At the B3LYP-D4/C-PCM level, acid hydrolysis of the Si–N bond in the silicon nitride cluster model Si(NH2)2F-NHSiH3 by H3O⁺ in aqueous solution (no further explicit waters, etchant at 1 mol/L, associative path) (remark: this method missed its lab check; probably overstates the barrier, as another protonated group would leave first; a lower path may exist; with so few waters the separated reactants lie too high, so the etchant seems too reactive; ωB97M-V's Si-N barriers are far below those from measured etch rates) shows a free energy rise between the two structures that determine the ωB97M-V barrier (25 °C) of 127.9 kJ/mol.
At the B3LYP-D4/C-PCM level, the aqueous cleavage of the Si-Si bond of SiH2(OH)-SiF3 (a cluster model of silicon) by water (3 further explicit waters, in pure water, associative path) (remark: this method missed its lab check) shows a free energy rise between the two structures that determine the ωB97M-V barrier (25 °C) of 50.2 kJ/mol.
According to B3LYP-D4/C-PCM, the aqueous wet-etch step in which two HF together break the Si-O bond of the SiO2 model SiF3-OSiH3 (associative reaction path, 1 M etchant as a preformed complex, 3 added explicit waters) (remark: this method missed its lab check) has a free energy rise between the two structures that determine the ωB97M-V barrier (25 °C) of 30.1 kJ/mol.
At the B3LYP-D4/C-PCM level, the Si–C bond-breaking reaction of Si(OH)3-CH2SiH3 (a cluster modeling SiC or SiCO) with F⁻ in water (no further explicit waters, etchant at 1 mol/L, associative path) (remark: this method missed its lab check; B3LYP-D4 and ωB97M-V disagree, so the saddle may be misplaced; with so few waters the separated reactants lie too high, so the etchant seems too reactive) shows a free energy rise between the two structures that determine the ωB97M-V barrier (25 °C) of 122.5 kJ/mol.
According to B3LYP-D4/C-PCM, germanium-silicon bond oxidation by an aqueous etchant of H2O2 plus NH3 in the GeH2(SiH3)-SiH3 cluster used to model SiGe (stepwise oxidation mechanism, with 3 additional explicit waters, etchant as a preformed complex at 1 M) (remark: this method missed its lab check; the vibrations don't confirm a saddle; ωB97M-V's barriers for Ge and SiGe are far above those from measured etch rates) has a free energy rise between the two structures that determine the ωB97M-V barrier (25 °C) of 92.8 kJ/mol.
At the B3LYP-D4/C-PCM level, Si-F acid hydrolysis of Si(SiH3)3-F with H3O⁺ (halogen-etched Si cluster model, aqueous) (1 further explicit water, etchant at 1 mol/L, direct path with no adduct) (remark: this method missed its lab check; rough, as its top isn't a saddle; with so few waters the separated reactants lie too high, so the etchant seems too reactive) shows a free energy rise between the two structures that determine the ωB97M-V barrier (25 °C) of 103.1 kJ/mol.
At the B3LYP-D4/C-PCM level, H2PO4⁻-induced splitting of Ga(OH)2(H2O)-NHGa(OH)2(H2O) (GaN model cluster) at its Ga–N bond under aqueous conditions (extra explicit waters: 3, etchant: 1 M, path: new group binds to the metal first) (remark: this method missed its lab check; the metal has fewer neighbors than in many solids, so may react far more easily than its film; the metal may hold too few waters; ωB97M-V's barriers on metals are below measured ones; forms with a further bridge, which can be much lower, were left out) shows a free energy rise between the two structures that determine the ωB97M-V barrier (25 °C) of 63.7 kJ/mol.
At the B3LYP-D4/C-PCM level, the aqueous cleavage of the Hf-O bond of HfF3-OSi(OH)3 (a cluster model of a silicate of Hf) by F⁻ (3 further explicit waters, etchant at 1 mol/L, a path on which the metal first binds the new group) (remark: this method missed its lab check; rough, as its top isn't a saddle; the metal has fewer neighbors than in many solids, so may react far more easily than its film; the metal may hold too few waters; ωB97M-V's barriers on metals are below measured ones; forms with a further bridge, which can be much lower, were left out) shows a free energy rise between the two structures that determine the ωB97M-V barrier (25 °C) of 57.7 kJ/mol.
At the B3LYP-D4/C-PCM level, the reaction in which H2SO5 in water oxidizes the silicon–germanium bond of the SiGe model cluster Si(GeH3)(OH)2-GeH3 (3 extra waters included explicitly, relative to the preassociated etchant at 1 M, single-step oxidation path) (remark: this method missed its lab check; a structure keeps a stray imaginary mode; ωB97M-V's barriers for Ge and SiGe are far above those from measured etch rates) shows a free energy rise between the two structures that determine the ωB97M-V barrier (25 °C) of 76.0 kJ/mol.
According to B3LYP-D4/C-PCM, water-induced Si–O bond scission in aqueous Si(OH)3-OSi(OH)3 (a molecular model of SiO2) (1 further explicit water, in pure water, associative path) (remark: this method missed its lab check) has a free energy rise between the two structures that determine the ωB97M-V barrier (25 °C) of 114.0 kJ/mol.
According to B3LYP-D4/C-PCM, aqueous Ge-O scission with F⁻ as the etching species (Ge(OH)F2-OGe(OH)3 cluster for GeO2) (3 additional explicit water molecules, 1 M etchant, associative mechanism) (remark: this method missed its lab check) has a free energy rise between the two structures that determine the ωB97M-V barrier (25 °C) of 22.0 kJ/mol.
At the B3LYP-D4/C-PCM level, the reaction in which H2O2 in water oxidizes the germanium–silicon bond of the SiGe model cluster Ge(SiH3)3-SiH3 (single-step oxidation in 1 M etchant, 3 extra water molecules treated explicitly) (remark: this method missed its lab check; ωB97M-V's barriers for Ge and SiGe are far above those from measured etch rates) shows a free energy rise between the two structures that determine the ωB97M-V barrier (25 °C) of 129.4 kJ/mol.
At the B3LYP-D4/C-PCM level, the cleavage of the Si–O bond in the Ga silicate model cluster Si(OH)3-OGa(OH)2(H2O) by aqueous HF2⁻ (3 additional explicit water molecules, 1 M etchant, associative mechanism) (remark: this method missed its lab check; the metal has fewer neighbors than in many solids, so may react far more easily than its film; the metal may hold too few waters; forms with a further bridge, which can be much lower, were left out) shows a free energy rise between the two structures that determine the ωB97M-V barrier (25 °C) of 62.1 kJ/mol.
According to B3LYP-D4/C-PCM, Si–N bond cleavage by aqueous H2F3⁻ in the silicon nitride cluster model SiF3-N(SiH3)2 (3 additional explicit water molecules, 1 M etchant, associative mechanism) (remark: this method missed its lab check; ωB97M-V's Si-N barriers are far below those from measured etch rates) has a free energy rise between the two structures that determine the ωB97M-V barrier (25 °C) of 39.3 kJ/mol.
At the B3LYP-D4/C-PCM level, the oxidation in water of the germanium–hydrogen bond of GeH(GeH3)2-H, a cluster representing germanium, by H2O2 (single-step oxidation in 1 M etchant, 2 extra water molecules treated explicitly) (remark: this method missed its lab check; B3LYP-D4 and ωB97M-V disagree, so the saddle may be misplaced; ωB97M-V's barriers for Ge and SiGe are far above those from measured etch rates) shows a free energy rise between the two structures that determine the ωB97M-V barrier (25 °C) of 111.4 kJ/mol.
At the B3LYP-D4/C-PCM level, H3O⁺-assisted cleavage of the Si–O bond by HF in water for the Si(OSiH3)2F-OSiH3 cluster model of SiO2 (associative reaction path, 1 M etchant as a preformed complex, 3 added explicit waters) (remark: this method missed its lab check) shows a free energy rise between the two structures that determine the ωB97M-V barrier (25 °C) of 72.9 kJ/mol.
At the B3LYP-D4/C-PCM level, Si–N bond cleavage by aqueous OH⁻ in the silicon nitride cluster model Si(NH2)(OH)2-N(SiH3)2 (3 additional explicit water molecules, 1 M etchant, associative mechanism) (remark: this method missed its lab check; ωB97M-V's Si-N barriers are far below those from measured etch rates) shows a free energy rise between the two structures that determine the ωB97M-V barrier (25 °C) of 64.0 kJ/mol.
According to B3LYP-D4/C-PCM, the aqueous cleavage of the Ge-H bond of Ge(GeH3)2F-H (a cluster model of germanium) by HF2⁻ (3 further explicit waters, etchant at 1 mol/L, associative path) (remark: this method missed its lab check; ωB97M-V's barriers for Ge and SiGe are far above those from measured etch rates) has a free energy rise between the two structures that determine the ωB97M-V barrier (25 °C) of 125.0 kJ/mol.
According to B3LYP-D4/C-PCM, the aqueous reaction Si(OH)3-NHSiH3 + F⁻ (Si–N cleavage, SiN_x cluster model) (no further explicit waters, etchant at 1 mol/L, associative path) (remark: this method missed its lab check; with so few waters the separated reactants lie too high, so the etchant seems too reactive; ωB97M-V's Si-N barriers are far below those from measured etch rates) has a free energy rise between the two structures that determine the ωB97M-V barrier (25 °C) of 79.3 kJ/mol.
At the B3LYP-D4/C-PCM level, the aqueous cleavage of the Si-H bond of Si(OSiH3)3-H (a cluster model of silicon's native oxide) by F⁻ (3 additional explicit water molecules, 1 M etchant, associative mechanism) (remark: this method missed its lab check) shows a free energy rise between the two structures that determine the ωB97M-V barrier (25 °C) of 106.9 kJ/mol.
According to B3LYP-D4/C-PCM, the aqueous reaction Si(OH)3-NH2 + F⁻ (Si–N cleavage, SiN_x cluster model) (1 further explicit water, etchant at 1 mol/L, associative path) (remark: this method missed its lab check; with so few waters the separated reactants lie too high, so the etchant seems too reactive; ωB97M-V's Si-N barriers are far below those from measured etch rates) has a free energy rise between the two structures that determine the ωB97M-V barrier (25 °C) of 45.5 kJ/mol.
At the B3LYP-D4/C-PCM level, the oxidation of the Ge–Ge bond in the germanium cluster model GeHF2–GeH3 by HO2⁻ in aqueous solution (stepwise oxidation mechanism, 3 additional explicit waters, etchant concentration 1 mol/L) (remark: this method missed its lab check; ωB97M-V's barriers for Ge and SiGe are far above those from measured etch rates) shows a free energy rise between the two structures that determine the ωB97M-V barrier (25 °C) of 77.4 kJ/mol.
According to B3LYP-D4/C-PCM, the aqueous cleavage of the Ge-H bond of GeH2(GeH3)-H (a cluster model of germanium) by OH⁻ (3 further explicit waters, etchant at 1 mol/L, direct path with no adduct) (remark: this method missed its lab check; rough, as its top isn't a saddle; ωB97M-V's barriers for Ge and SiGe are far above those from measured etch rates) has a free energy rise between the two structures that determine the ωB97M-V barrier (25 °C) of 145.0 kJ/mol.
At the B3LYP-D4/C-PCM level, OH⁻ attack on SiH(SiH3)2–Br (molecular model of silicon after a halogen etch) in water with rupture of the Si–Br bond (microsolvated by 3 additional H2O, c(etchant) = 1 mol/L, direct path without an adduct) (remark: this method missed its lab check; rough, as its top isn't a saddle) shows a free energy rise between the two structures that determine the ωB97M-V barrier (25 °C) of 40.4 kJ/mol.